Simulation summary

When the reaction Si(nPr)Cl3 → Si(nPr)Cl2* + Cl* (Si(nPr)Cl3 = trichloro(propyl)silane) on a-HfO2 slab with 6.7 surface OH per nm² (1.19 nm² surface unit cell, gas-phase pressure of 10 Pa) is calculated with transition-state theory on optB88-vdW//r2SCAN+rVV10 (remark: r2SCAN+rVV10 missed its lab check on sticking probabilities; a lower path may exist; includes a rearrangement of the surface; one patch of a glass that a learned potential made; other bonds change too; the product can fall back, so it assumes a further step that takes 1 s; with estimated vibrations), the lg(r_net / s⁻¹) per site, competing pathways excluded, T = 150 °C is 3.1, the lg(r_net / s⁻¹) per site, competing pathways excluded, T = 250 °C is 0.6, the lg(r_net / s⁻¹) per site, competing pathways excluded, T = 350 °C is -1.9 and the lg(r_net / s⁻¹) per site, competing pathways excluded, T = 450 °C is -3.7.